Calculated properties

compound & space group & theory & result & lab value \\
\hline
In$_{2}$SbTe & P4/mmm & r2SCAN+rVV10 & volumetric mass density 6.97 g/cc; decomposition energy (negative if stable) 67 meV atom⁻¹; E$_{coh}$ 2.90 eV atom⁻¹; density of states at the Fermi level 0.30 per eV per atom & - \\
TlCuSe (thallium copper selenide) & P4/nmm & DFT (r2SCAN) & volumetric mass density 8.27 g/cc; decomposition energy (negative if stable) 28 meV atom⁻¹; E$_{coh}$ 3.13 eV atom⁻¹ & - \\
CdI2-type SnSe$_{2}$ & - & r2SCAN+rVV10 & volumetric mass density 5.82 g/cc; E$_{coh}$ 3.40 eV atom⁻¹ & density 6.01 g/cm³ (trigonal), cohesive energy 3.03 eV per atom (heats of formation) \\
Rb$_{3}$TaO$_{4}$ (rubidium tantalum oxide) & I$\bar{4}$2m & r2SCAN+rVV10 & volumetric mass density 4.72 g/cc; E$_{coh}$ 5.18 eV atom⁻¹ & - \\
Cs3BeIBr4 & I4/mcm & r2SCAN+rVV10 & volumetric mass density 4.10 g/cc; E$_{coh}$ 3.26 eV atom⁻¹ & - \\
La$_{3}$Ga$_{5}$SiO$_{14}$ & P3 & DFT (r2SCAN) & volumetric mass density 5.73 g/cc; decomposition energy (negative if stable) 1 meV atom⁻¹; E$_{coh}$ 5.87 eV atom⁻¹ & La3Ga5SiO14 (langasite, P321): density 5.739 g/cm³ (single crystal) \\
Cu-Ga-Al compound CuGaAl & F$\bar{4}$3m & DFT (r2SCAN) & volumetric mass density 5.69 g/cc; decomposition energy (negative if stable) -9 meV atom⁻¹; E$_{coh}$ 3.61 eV atom⁻¹; density of states at the Fermi level 0.25 per eV per atom & - \\
Tl3HgBr5 & P4/mmm & r2SCAN+rVV10 & volumetric mass density 7.31 g/cc; decomposition energy (negative if stable) 28 meV atom⁻¹; E$_{coh}$ 2.50 eV atom⁻¹ & - \\
SrGe$_{3}$ (strontium germanide) & Pm$\bar{3}$m & DFT (PBEsol) & volumetric mass density 5.95 g/cc; density of states at the Fermi level 0.17 per eV per atom & - \\
NbTcO$_{6}$ (niobium technetium oxide) & P1 & vdW-DF-cx & volumetric mass density 4.51 g/cc; decomposition energy (negative if stable) 78 meV atom⁻¹ & - \\
YIr2Ge2 & I4/mmm & DFT (r2SCAN) & volumetric mass density 11.72 g/cc; decomposition energy (negative if stable) 12 meV atom⁻¹; E$_{coh}$ 6.06 eV atom⁻¹; density of states at the Fermi level 0.34 per eV per atom & - \\
Tl2Cu2HfTe4 & C222 & r2SCAN+rVV10 & volumetric mass density 7.79 g/cc; decomposition energy (negative if stable) 35 meV atom⁻¹; E$_{coh}$ 3.75 eV atom⁻¹ & - \\